Simulation summary

| crystal | space group | system | method | remark | result |
|---|---|---|---|---|---|
| interstitial O near the interface of HfO2/SiO2 on Si(001) | - | 0.1 Å into the amorphous SiO2 from interface 2, the first interface of SiO2 with HfO2, bonded to 1 Hf + 1 O + 1 Si at charge 0, bonded to 1 Hf + 1 Si at charge -2 | DFT-HSE06 | one site in one model | total spin magnetisation in charge state 0 0.00 Bohr magnetons; shortest interatomic distance from the O atom to a bonded neighbor, O, charge state 0 1.428 angstrom; partial charge of the oxygen atom from intrinsic atomic orbitals, charge state 0 -0.45 e |
| the reactant complex of the gas-phase protolysis Ir(acac)(cod) + HN(CH3)2 → Ir(N(CH3)2)(cod) + Hacac | - | singlet; Hacac: acetylacetone (enol), acac: acetylacetonate, cod: 1,5-cyclooctadiene | ωB97X-D3(BJ) | - | molar entropy at 298 K and 1 bar referenced to the isolated reactants -173.0 J/(mol K); net charge of the first reactant fragment from Hirshfeld population analysis -0.16 e |
| Al | Fm$\bar{3}$m | Cu on one Al site paired with S displaced from the center of a second, vacant Al site, supercell of 108 sites, pair distance 4.34 Å, ideal sites 3.99 Å apart, no shared host neighbours, S with 3 neighbouring Al | PBEsol on rescaled r2SCAN geometries | the same calculation in r2SCAN missed its lab check on indium's pairs in Cu and Ag; may include binding to the vacancy beside S; may not be converged with the k-mesh | pair binding energy (positive when binding is favorable) 0.002 eV |
| amorphous gallium-zinc oxide (5:1 Ga:Zn) | - | O atom (of a hydroxyl; neighbours Ga at 2.03 Å (which has 5 O), Zn at 2.09 Å (5 O), Ga at 2.10 Å (4 O); H at 1.009 Å; 1.01 Å from the defect) at interstitial H (charge -1; as a hydroxyl; nearest metals Ga at 2.3 Å, Ga at 2.4 Å, Ga at 2.4 Å, Zn at 2.7 Å and Ga at 3.1 Å) | r2SCAN ΔSCF | a learned potential made the glass; metals trap two of the electrons; includes a lasting rearrangement of the glass; without the cell's charged background, about 0.2 eV higher per unit of positive charge | O 1s core-level shift (CLS) from the mean O binding energy in the pristine film 0.78 eV |
| monoclinic ZrO$_2$ | P2$_1$/c | pair made of a Zr-site vacancy and Zr-site Nb (VZr–NbZr), charge -3, atom: Nb with 7 O at 1.81 to 2.40 Å, part of the defect | r2SCAN ΔSCF | such values missed their lab check, which had only other elements | Nb 3d core-level shift with respect to Nb_Zr in the +1 charge state -1.11 eV; Nb 3d initial-state CLS vs. Nb_Zr (q = +1) -1.23 eV; final-state contribution to the Nb 3d core-level shift relative to Nb on the Zr site in charge state +1 0.12 eV |
| β-phase Si$_3$N$_4$(0001) with surface group densities of 6.0 nm⁻² (NH$_2$) and 6.0 nm⁻² (NH) | - | reaction N-H* + CoCp(CO)2 → N-Co(CO)2* + CpH (first ligand exchange), 1.50 nm² slab cell | transition-state theory on HSE06-D3(BJ)//r2SCAN+rVV10 with a ωB97M-V cluster correction | r2SCAN+rVV10 missed its lab check on barriers; the products lie above the transition state | lg(k/s⁻¹), adsorbed state → TS, at 100 °C -20.7; lg(k/s⁻¹), adsorbed state → TS, at 200 °C -13.7; lg(k/s⁻¹), adsorbed state → TS, at 300 °C -9.1; lg(k/s⁻¹), adsorbed state → TS, at 400 °C -5.9 |
| WC (tungsten carbide) | P$\bar{6}$m2 | self-supporting film (orientation (0001), thickness 0.71 nm), 5 atomic layers, W-terminated on both sides, ordered F adlayer of 6.8 atoms/nm² on the top surface, T = 300 K, transport along [11$\bar{2}$0] | PBEsol on rescaled r2SCAN geometries | not checked against measurements | ballistic Landauer conductance per width 5.62 G₀/nm; area-specific ballistic conductance G$_{bal}$/A 0.617 ×10¹⁵ S/m²; ballistic conductance per unit area relative to bulk 2.03; CRTA conductivity divided by the bulk value at identical τ 1.47; ballistic conductance relative to the clean film along the same crystal direction 0.976 |
| 4H-SiC | P6$_3$mc | pair made of Si-site Mg and Si-site B (MgSi–BSi), 4H polytype, charge +1, spin 1, on the quasi-cubic site of Si and the quasi-cubic site of Si, about C1 symmetry, nucleus: Mg with 4 C at 2.15 to 2.29 Å, part of the defect, 2.15 Å from the atom with the most spin | r2SCAN on HSE06 geometries | - | Voronoi atomic spin population ρ 0.084 electrons |